Calculations on Pd2Si (dipalladium silicide) (P-62m) (Fe2P-type structure, in shear on (11-20) along [0001], other stresses relaxed) with r²SCAN yield a distance between the Pd-Si neighbours that the load stretches most (at 12.2% shear strain) of 3.057 Å, a distance between the Pd-Si neighbours that the load stretches most (at 14% shear strain) of 3.122 Å, a distance between the Pd-Si neighbours that the load stretches most (at 15.1% shear strain) of 3.168 Å, a distance between the Pd-Si neighbours that the load stretches most (at 15.8% shear strain) of 3.201 Å, a distance between the Pd-Si neighbours that the load stretches most (at 16.2% shear strain) of 3.233 Å and a distance between the Pd-Si neighbours that the load stretches most (at 16.6% shear strain) of 3.283 Å.
Calculations on a parallel heterobilayer of MgBr2 on HfSe2 with AbC AbC stacking (sites lettered from the bottom, anions in capitals, strained to a common lattice) with optB86b-vdW (remark: not checked against measurements) yield an electrostatic potential step (vacuum above minus below) of 129.5 mV, an interlayer shear mode of rigid layers of 14.8 cm-1 and an interlayer breathing mode of rigid layers of 29.7 cm-1.